{"formula": "orthorhombic NiGe", "sg": "Pnma, no. 62", "case": "+1.6% strain along [100], no Poisson relaxation", "xc": "PBEsol", "average nearest-neighbor distance [Å]": 2.333, "minimum first-shell distance around Ni [Å]": 2.333, "distance from nickel to the furthest atom in its first coordination sphere [Å]": 2.789}
{"formula": "rock-salt SrS", "sg": "Fm-3m", "case": "+3.6% biaxial strain in the (110) plane, other dimensions held", "xc": "PBE", "average nearest-neighbor distance [Å]": 3.086, "minimum first-shell distance around S [Å]": 3.086, "distance from sulfur to the furthest atom in its first coordination sphere [Å]": 3.140}
{"formula": "SnGeSe4", "case": "sheet", "xc": "PBEsol", "average nearest-neighbor distance [Å]": 2.591, "height difference Δz between the highest and lowest atoms [Å]": 3.124, "lattice parameter a [Å]": 3.685, "length of lattice vector b [Å]": 6.397, "average distance from the Se site to its 3 nearest neighbors [Å]": 2.631}
{"formula": "MnCl2", "sg": "C2/m, no. 12", "case": "under +3% shear between [010] and [100]", "xc": "rev-vdW-DF2", "average nearest-neighbor distance [Å]": 2.505, "minimum first-shell distance around Cl [Å]": 2.505, "distance from chlorine to the furthest atom in its first coordination sphere [Å]": 2.539}
{"formula": "Co2C", "sg": "Pnnm, no. 58", "case": "under +3% shear between [001] and [010]", "xc": "r2SCAN", "average nearest-neighbor distance [Å]": 1.873, "minimum first-shell distance around C [Å]": 1.873, "distance from carbon to the furthest atom in its first coordination sphere [Å]": 1.902}
{"formula": "BaCa2F6", "sg": "P-3m1, no. 164", "case": "ε_biax = +1.6% in the (0001) plane, all other strains zero", "xc": "PBEsol", "average nearest-neighbor distance [Å]": 2.381, "minimum first-shell distance around F [Å]": 2.283, "distance from fluorine to the furthest atom in its first coordination sphere [Å]": 3.178}
{"formula": "HfNBr", "case": "nanosheet, biaxial in-plane strain ε = +3%", "xc": "PBEsol", "average nearest-neighbor distance [Å]": 2.341, "height difference Δz between the highest and lowest atoms [Å]": 5.700, "minimum first-shell distance around N [Å]": 2.141, "distance from nitrogen to the furthest atom in its first coordination sphere [Å]": 2.173}
{"formula": "HfZrNbSe6", "case": "nanosheet, biaxial in-plane strain ε = +1.5%", "xc": "PBE", "average nearest-neighbor distance [Å]": 2.656, "height difference Δz between the highest and lowest atoms [Å]": 3.187, "minimum first-shell distance around Zr [Å]": 2.710, "distance from zirconium to the furthest atom in its first coordination sphere [Å]": 2.710}
{"formula": "Sn", "sg": "I-43d, no. 220", "xc": "r2SCAN", "average nearest-neighbor distance [Å]": 3.237, "lattice parameter a [Å]": 6.922, "average distance from the Sn site to its 8 nearest neighbors [Å]": 3.237}
{"formula": "rock-salt MgSe", "case": "+1.5% strain along [110], no Poisson relaxation", "xc": "PBE", "average nearest-neighbor distance [Å]": 2.754, "minimum first-shell distance around Se [Å]": 2.754, "distance from selenium to the furthest atom in its first coordination sphere [Å]": 2.775}
{"formula": "SnPbBr4", "sg": "P2/m, no. 10", "case": "under +3.6% shear between [010] and [001]", "xc": "rev-vdW-DF2", "average nearest-neighbor distance [Å]": 3.015, "minimum first-shell distance around Pb [Å]": 3.042, "distance from lead to the furthest atom in its first coordination sphere [Å]": 3.067}
{"formula": "MoSSe", "case": "nanosheet, +1.2% uniaxial strain along the shortest lattice vector", "xc": "PBE", "average nearest-neighbor distance [Å]": 2.455, "height difference Δz between the highest and lowest atoms [Å]": 3.224, "minimum first-shell distance around Mo [Å]": 2.417, "distance from molybdenum to the furthest atom in its first coordination sphere [Å]": 2.541, "in-plane transverse strain [%]": -0.288}
{"formula": "CuAl5", "sg": "P-3m1, no. 164", "case": "-4.5% strain along [0001], no Poisson relaxation", "xc": "PBEsol", "average nearest-neighbor distance [Å]": 2.643, "minimum first-shell distance around Al [Å]": 2.524, "distance from aluminum to the furthest atom in its first coordination sphere [Å]": 2.809}
{"formula": "LaYO3", "sg": "P3m1, no. 156", "case": "constrained to the LaScO3 lattice", "xc": "PBEsol", "average nearest-neighbor distance [Å]": 2.267, "average distance from the Y site to its 4 nearest neighbors [Å]": 2.179}
{"formula": "NbCo2", "sg": "Fd-3m, no. 227", "case": "ε_biax = +1% in the (111) plane, all other strains zero", "xc": "PBEsol", "average nearest-neighbor distance [Å]": 2.488, "minimum first-shell distance around Co [Å]": 2.354, "distance from cobalt to the furthest atom in its first coordination sphere [Å]": 2.370}
{"formula": "SnHgSeTe", "case": "nanosheet, biaxial in-plane strain ε = +2.25%", "xc": "PBEsol", "average nearest-neighbor distance [Å]": 2.776, "height difference Δz between the highest and lowest atoms [Å]": 4.850, "minimum first-shell distance around Te [Å]": 2.730, "distance from tellurium to the furthest atom in its first coordination sphere [Å]": 2.730}
{"formula": "TaNbO5", "sg": "P2/m", "case": "+2.25% shear strain between [010] and [100]", "xc": "PBEsol", "average nearest-neighbor distance [Å]": 1.896, "minimum first-shell distance around Nb [Å]": 1.849, "distance from niobium to the furthest atom in its first coordination sphere [Å]": 2.210}
{"formula": "Sr5Bi3", "sg": "P63/mcm, no. 193", "case": "+2.25% strain along [1-100], no Poisson relaxation", "xc": "PBEsol", "average nearest-neighbor distance [Å]": 3.374, "minimum first-shell distance around Bi [Å]": 3.320, "distance from bismuth to the furthest atom in its first coordination sphere [Å]": 4.287}
{"formula": "ZnSnCTe", "sg": "I212121, no. 24", "case": "ε_biax = +2% in the (001) plane, all other strains zero", "xc": "PBE", "average nearest-neighbor distance [Å]": 2.335, "minimum first-shell distance around Sn [Å]": 2.259, "distance from tin to the furthest atom in its first coordination sphere [Å]": 2.259}
{"formula": "VSeTe", "sg": "P3m1, no. 156", "case": "constrained to the NbSeTe lattice", "xc": "PBE+D3(BJ)", "average nearest-neighbor distance [Å]": 2.596, "average distance from the V site to its 6 nearest neighbors [Å]": 2.614}
{"formula": "SnSiO4", "sg": "I41md, no. 109", "case": "constrained to the GeSiO4 lattice", "xc": "PBEsol", "average nearest-neighbor distance [Å]": 1.737, "average distance from the Sn site to its 6 nearest neighbors [Å]": 1.939}
{"formula": "Fe2BiCl", "case": "nanosheet", "xc": "PBEsol", "average nearest-neighbor distance [Å]": 2.492, "height difference Δz between the highest and lowest atoms [Å]": 3.799, "lattice parameter a [Å]": 3.446, "average distance from the Bi site to its 4 nearest neighbors [Å]": 2.721}
{"formula": "cubic Ba2BiTaO6", "sg": "Fm-3m, no. 225", "case": "+3% strain along [111], no Poisson relaxation", "xc": "PBEsol", "average nearest-neighbor distance [Å]": 2.224, "minimum first-shell distance around O [Å]": 1.994, "distance from oxygen to the furthest atom in its first coordination sphere [Å]": 1.994}
{"formula": "SiGe", "sg": "Imm2", "case": "+1% biaxial strain in the (010) plane, other dimensions held", "xc": "PBEsol", "average nearest-neighbor distance [Å]": 2.405, "minimum first-shell distance around Si [Å]": 2.386, "distance from silicon to the furthest atom in its first coordination sphere [Å]": 2.419}